Calculated properties

We ran r²SCAN+rVV10 on a reconstruction of the clean β-phase Si3N4 (0001) face, decorated with 12.0 hydrogen adatoms per nm² (surface area of 1.50 nm² per cell) (remark: a rebuilt layer, which a real surface needn't reach) and found that its mean net atomic charge (Bader) of added H with 1 N neighbours is 0.39 e and its d(H-N), mean for added H bonded to 1 N is 1.012 Å.
When AlN(0001), with three F for every four top Al atoms, after adsorbing 2.0 HF per nm² (1.00 nm² cell) is calculated with r²SCAN+rVV10 (remark: a rebuilt layer, which a real surface needn't reach; the polar slab has an unscreened field), the mean net atomic charge (Bader) of added H with 1 N neighbours is 0.44 e and the d(H-N), mean for added H bonded to 1 N is 1.023 Å.